According to HSE06 on r2SCAN geometries, an O atom (bonded to 1 Ga and 3 Zn; 2.87 Å from the defect) at an O vacancy holding one H (charge +1; as H on metal; the missing O was bonded to 1 Ga and 3 Zn; nearest metals Ga at 1.8 Å, Zn at 2.0 Å, Zn at 2.3 Å, Zn at 3.1 Å and Ga at 3.4 Å) in Ga-Zn-O in the amorphous phase (Ga:Zn at. ratio 1:2) (remark: such values missed their lab check; a learned potential made the glass; includes a lasting rearrangement of the glass) has a C_Q(¹⁷O) of -3.04 MHz.
According to LAK on r2SCAN geometries, an O atom (bonded to 3 In and 1 Zn at 1.96 to 2.20 Å) in non-crystalline In–Ga–Zn oxide with [In]:[Ga]:[Zn] = 2:3:1 (sample 7, generated by quenching, no defect introduced) (remark: such values missed their lab check; a learned potential made the glass) has a C_Q(¹⁷O) of -2.27 MHz.
At the LAK on r2SCAN geometries level, an O atom (bonded to 2 In and 1 Ga at 1.91 to 2.23 Å) in amorphous In-Ga oxide (In:Ga = 1:2) (defect-free, quenched sample 7) (remark: such values missed their lab check; a learned potential made the glass) shows a C_Q(¹⁷O) of -2.53 MHz.
At the LAK on r2SCAN geometries level, an O atom (bonded to 3 In and 1 Ga; 2.46 Å from the defect) at an O vacancy holding two H (charge +2; as one H on metal and a hydroxyl; the missing O was bonded to 2 In and 1 Ga; nearest metals Ga at 1.8 Å, In at 2.0 Å, In at 2.3 Å, In at 3.2 Å and In at 3.5 Å) in amorphous In-Ga-Zn oxide (In:Ga:Zn = 10:1:1) (remark: such values missed their lab check; a learned potential made the glass) shows a C_Q(¹⁷O) of -3.77 MHz.
According to LAK on r2SCAN geometries, an O atom (bonded to 1 In, 1 Ga and 2 Zn at 1.87 to 2.10 Å) in amorphous In-Ga-Zn oxide (In:Ga:Zn = 3:2:1) (defect-free, quenched sample 8) (remark: such values missed their lab check; a learned potential made the glass) has a C_Q(¹⁷O) of 1.26 MHz.
According to r²SCAN, an O atom (bonded to 3 Ga; to 4 Ga without the defect; 2.88 Å from the defect) at an O vacancy with one H 3.9 Å away (charge -1; as H on metal; the missing O was bonded to 2 Ga and 2 Zn; the metals nearest to the vacant site are Ga at 1.4 Å, Ga at 1.7 Å, Ga at 2.1 Å, Ga at 3.0 Å and Ga at 3.6 Å) in Ga-Zn-O in the amorphous phase (Ga:Zn at. ratio 5:1) (remark: such values missed their lab check; a learned potential made the glass; metals trap two of the electrons) has a C_Q(¹⁷O) of 4.63 MHz and an asymmetry η_Q of the quadrupole coupling tensor of 0.28.
At the HSE06 on r2SCAN geometries level, an O atom (bonded to 1 In, 1 Ga and 1 Zn; 2.67 Å from the defect) at interstitial H (charge +1; as a hydroxyl; nearest metals In at 2.5 Å, Zn at 2.5 Å, In at 2.6 Å, In at 2.8 Å and In at 3.0 Å) in non-crystalline In–Ga–Zn oxide with [In]:[Ga]:[Zn] = 4:1:1 (remark: such values missed their lab check; a learned potential made the glass) shows a C_Q(¹⁷O) of 4.80 MHz.
At the HSE06 on r2SCAN geometries level, an O atom (bonded to 1 In, 1 Ga and 1 Zn; 3.94 Å from the defect) at interstitial H (charge +1; as a hydroxyl; nearest metals Zn at 2.5 Å, Zn at 2.6 Å, Ga at 3.3 Å, Zn at 3.4 Å and In at 3.4 Å) in amorphous InGaZnO4 of low density (5.24 g/cm³) (remark: such values missed their lab check; a learned potential made the glass; includes a lasting rearrangement of the glass) shows a C_Q(¹⁷O) of 4.95 MHz.
At the LAK on r2SCAN geometries level, an O atom (bonded to 3 In and 1 Zn; 3.23 Å from the defect) at interstitial H (charge +1; as a hydroxyl; nearest metals Ga at 2.5 Å, In at 2.7 Å, In at 3.0 Å, Zn at 3.0 Å and Ga at 3.1 Å) in non-crystalline In–Ga–Zn oxide with [In]:[Ga]:[Zn] = 1:2:1 (remark: such values missed their lab check; a learned potential made the glass; the sign means little, as η is near 1) shows a C_Q(¹⁷O) of -1.51 MHz.
According to HSE06 on r2SCAN geometries, an O atom (bonded to 3 Ga; 3.28 Å from the defect) at an O vacancy (charge +2; the missing O was bonded to 3 Ga; nearest metals Ga at 2.0 Å, Ga at 2.5 Å, Ga at 3.1 Å, Ga at 3.5 Å and Ga at 3.5 Å) in amorphous Ga-Zn oxide (Ga:Zn = 2:1) (remark: such values missed their lab check; a learned potential made the glass) has a C_Q(¹⁷O) of 4.98 MHz.
According to LAK on r2SCAN geometries, an O atom (neighbours Zn at 1.89 Å (which has 4 O), Zn at 1.96 Å (5 O), Zn at 2.09 Å (5 O), In at 2.12 Å (4 O); 2.89 Å from the defect) at interstitial H (charge -1; as H on metal; nearest metals In at 1.8 Å, Zn at 2.4 Å, Zn at 2.5 Å, In at 2.8 Å and Zn at 3.0 Å) in non-crystalline In–Ga–Zn oxide with [In]:[Ga]:[Zn] = 2:1:3 (remark: such values missed their lab check; a learned potential made the glass; usually not the lowest form at this charge) has a C_Q(¹⁷O) of 1.40 MHz and an asymmetry η_Q of the quadrupole coupling tensor of 0.70.
At the r²SCAN level, an O atom (bonded to 3 Ga; 3.61 Å from the defect) at an O vacancy holding one H (charge +1; as H on metal; the missing O was bonded to 3 Ga; nearest metals Ga at 1.8 Å, Ga at 2.1 Å, Ga at 2.4 Å, Ga at 3.2 Å and Ga at 3.5 Å) in amorphous Ga2O3 (remark: such values missed their lab check; a learned potential made the glass) shows a C_Q(¹⁷O) of 6.33 MHz and an asymmetry η_Q of the quadrupole coupling tensor of 0.37.